| Compound | Symmetry | System | Functional | max. displacement of host atoms [Å] |
|---|---|---|---|---|
| Sn2GeSiO8 | Imm2 | neutral O interstitial, 36-atom cell | HSE06 | 0.576 |
| YCoBN | #129 | Yᵢ[0], 32-atom cell | r²SCAN | 0.443 |
| K₂NbRuO₆ | #225 | Hᵢ[0], 40-atom cell | r²SCAN | 0.135 |
| Cr₃GaC | #63 | Nᵢ[0], 30-atom cell | PBEsol | 0.149 |
| ordered HfS₁.₅Se₀.₅ | #11 | Hᵢ[0], 24-atom cell | r2SCAN+D3(BJ) | 0.112 |
| AlB₄N₅ | #82 | Oᵢ[0], 30-atom cell | HSE06 | 0.541 |
| HfZr₃S₄Se₄ | #1 | Seᵢ[0], 24-atom cell | r2SCAN+D3(BJ) | 0.945 |
| ZnTe | #164 | Hᵢ[0], 36-atom cell | r2SCAN+D3(BJ) | 1.527 |
| Y₃PtAu₂In₃ | #157 | Hᵢ[0], 27-atom cell | r²SCAN | 0.054 |
| Ge₅Si₂C₉ | #6 | Vac_{C}[0] (site 8 of 9), 32-atom cell | PBEsol | 0.410 |
| RbAgInCl₆ | #5 | Heᵢ[0], 27-atom cell | PBEsol | 0.048 |
| U₂RhSi₃ | #191 | Cᵢ[0], 36-atom cell | PBEsol | 0.235 |
| ordered AlAs₀.₇₅Sb₀.₂₅ | #156 | Liᵢ[0], 64-atom cell | r²SCAN | 0.105 |
| HfSn₃O₈ | #3 | Hᵢ[0], 24-atom cell | r²SCAN | 0.236 |
| SrCuTeO₆ | #149 | Srᵢ[0], 27-atom cell | r²SCAN | 0.376 |
| Sc₅SbBi₄ | #71 | Biᵢ[0], 30-atom cell | r²SCAN | 1.385 |
| Sc₂InN | #166 | Inᵢ[0], 28-atom cell | r²SCAN | 0.663 |
| PoS | P1 | neutral O interstitial, 24-atom cell | PBEsol | 0.531 |
| Ta₈Nb | #139 | Oᵢ[0], 27-atom cell | r²SCAN | 0.371 |
| Sr₃Gd₄O₉ | #146 | Srᵢ[0], 32-atom cell | PBEsol | 1.401 |
| Sr2NbO4 | I4/mmm | neutral O vacancy (next to 1 Nb), 35-atom cell | r²SCAN | 0.171 |
| Y₆RhIn₂ | #189 | Xeᵢ[0], 27-atom cell | r²SCAN | 1.380 |
| InAl3P4 | R3m | neutral Li interstitial, 32-atom cell | r²SCAN | 0.086 |
| Na₃NbSe₄ | #217 | Vac_{Se}[0], 32-atom cell | r²SCAN | 0.202 |